Simulation summary

Q: What does SOGGA give for lanthanum-site niobium (Nb_La) in 3R-LaCuO₂ (1/8 substitution) (remark: doubtful: it includes the strain energy of another functional's geometry)?
A: The substitution energy is 4.55 eV.

Task: estimate the DFT-r2SCAN result for Lu substituting for Sc in Sc2ZnAl3 (R-3m) (1 in 8).
Answer: substitution energy 0.06 eV

Q: What does PET-OMat-S (machine-learned potential) give for antimony-site lead (Pb_Sb) (site 1 of 2) in SnSb₄Te₇ (P3̄m1) (1/12 substitution) (remark: doubtful: it includes the strain energy of another functional's geometry)?
A: The substitution energy is -0.48 eV.

Task: estimate the DFT-HSE06 result for germanium-site silicon (Si_Ge) in Ni₅Al₂Ge (C2/m) (1/4 substitution).
Answer: substitution energy -0.43 eV

Q: What does AM05 give for sulfur-site tin (Sn_S) (4-fold site) in silver thioaluminate (P3m1) (1/18 substitution) (remark: doubtful: it includes the strain energy of another functional's geometry)?
A: The substitution energy is 3.57 eV.

Task: estimate the DFT-r2SCAN result for cadmium-site ruthenium (Ru_Cd) in chalcopyrite cadmium germanium diarsenide (1/10 substitution).
Answer: substitution energy 1.56 eV

Q: What does PET-MAD-S 1.6 (machine-learned potential) give for barium-site rubidium (Rb_Ba) in BaNi₃Ga₂ (P1̄) (1/4 substitution)?
A: The substitution energy is 1.64 eV.

Task: estimate the DFT-HSE06 result for fluorine-site bromine (Br_F) in CsCl-type potassium fluoride (1/16 substitution).
Answer: substitution energy 2.79 eV

Task: estimate the DFT-HSE06 result for tin-site indium (In_Sn) in Au₅Ag₅Sn₂ (C2/m) (1/6 substitution).
Answer: substitution energy -0.34 eV

Q: What does DFT-HSE06 give for niobium-site cadmium (Cd_Nb) (7-fold site) in Nb₃B₄ (C2/m) (1/15 substitution)?
A: The substitution energy is 4.19 eV.

Task: estimate the DFT-HSE06 result for Al substituting for Ga in In5Ga3As8 (R3) (1 in 6) (remark: doubtful: it includes the strain energy of another functional's geometry).
Answer: substitution energy -0.33 eV

Q: What does rev-vdW-DF2 give for Te substituting for S (site 7 of 7) in W3ReS7Se (P3m1) (1 in 21) (remark: doubtful: it includes the strain energy of another functional's geometry)?
A: The substitution energy is 1.67 eV.

Task: estimate the DFT-PBEsol result for tungsten-site molybdenum (Mo_W) (next to 8 V) in V₅W₄ (P3̄m1) (1/16 substitution).
Answer: substitution energy -0.09 eV

Q: What does DFT-HSE06 give for zinc-site cadmium (Cd_Zn) in zinc carbodiimide (I4̄2d) (1/12 substitution)?
A: The substitution energy is 0.81 eV.

Q: What does DFT (LDA) give for F substituting for O in La6Sn2NO (Fm-3m) (1 in 4) (remark: doubtful: it includes the strain energy of another functional's geometry)?
A: The substitution energy is 0.82 eV.

Q: What does WC give for Sb substituting for Se (next to 6 Pb) in Pb3Sn2S3Se2 (Cm) (1 in 6) (remark: doubtful: it includes the strain energy of another functional's geometry)?
A: The substitution energy is 2.08 eV.